1. wurtzite AlN(0001) capacitor with short-circuited Pt(111) electrodes, 8 cation planes thick, fcc Pt strained to fit the film, abrupt single-domain model, with 1 N added for each outermost cation at its top interface: r2SCAN+rVV10 (remark: not checked against measurements; an electrode reconstructed) difference between the polarities in the two interfaces' mean electron barrier (polarized up minus down) -0.92 eV, energy difference between the polarities (polarized up minus down) -0.84 J/m², voltage on the top electrode that makes both polarities equally stable (to first order) 0.32 V
2. a shorted capacitor of wurtzite Al0.67Sc0.33N (0001) between Pt(111) electrodes, 8 cation planes thick, ordered alloy with zigzag chains of the rarer cation, fcc Pt strained to fit the film, single domain, with 1/3 O added for each outermost cation at its top interface: LDA on r2SCAN+rVV10 geometries (remark: not checked against measurements; an interface reacted) difference between the polarities in the two interfaces' mean electron barrier (polarized up minus down) -0.54 eV, energy difference between the polarities (polarized up minus down) -0.03 J/m²
3. a shorted capacitor of polar (Pca21) ZrO2 (001) between Ti-ended TiN(111) electrodes, 8 cation planes thick, rock-salt TiN strained to fit the film, abrupt single-domain model, polarization counted from cubic fluorite, with 1/2 H added for each outermost cation at its top interface: LDA on r2SCAN+rVV10 geometries (remark: not checked against measurements; a band edge is near the Fermi level in r2SCAN+rVV10, so carriers may spill into the film; electrons in the film probably pin an interface's barrier) difference between the polarities in the two interfaces' mean electron barrier (polarized up minus down) 0.20 eV
4. RuAl(110)/FE-Hf₀.₅Zr₀.₅O₂(001) (Pca2_1)/RuAl(110) junction at zero bias (short circuit), 8 cation planes thick, ordered alloy, CsCl-type RuAl strained to fit the film, abrupt single-domain model, polarization counted from cubic fluorite, with 1/2 O removed for each outermost cation at its top interface: r2SCAN+rVV10 (remark: not checked against measurements) difference between the polarities in the two interfaces' mean electron barrier (polarized up minus down) 0.05 eV, energy difference between the polarities (polarized up minus down) 0.14 J/m², voltage on the top electrode that makes both polarities equally stable (to first order) -0.12 V
5. short-circuited Mo(110)/Hf₀.₅Zr₀.₅O₂(001)/Mo(110) capacitor with a polar Pca2_1 film, 8 cation planes thick, ordered alloy, bcc Mo strained to fit the film, abrupt single-domain model, polarization counted from cubic fluorite, with W in place of all the outermost cations and 1 O added for each outermost cation at its top interface: RPBE on r2SCAN+rVV10 geometries (remark: not checked against measurements) difference between the polarities in the two interfaces' mean electron barrier (polarized up minus down) -0.33 eV
6. shorted parallel-plate capacitor made of (0001)-oriented WZ AlN and (111)-oriented, titanium-terminated TiN electrodes, 8 cation planes thick, rock-salt TiN strained to fit the film, abrupt single-domain model, with 1 N added for each outermost cation at its top interface: r2SCAN+rVV10 (remark: not checked against measurements; an electrode reconstructed) difference between the polarities in the two interfaces' mean electron barrier (polarized up minus down) -0.60 eV, energy difference between the polarities (polarized up minus down) -4.13 J/m², voltage on the top electrode that makes both polarities equally stable (to first order) 1.54 V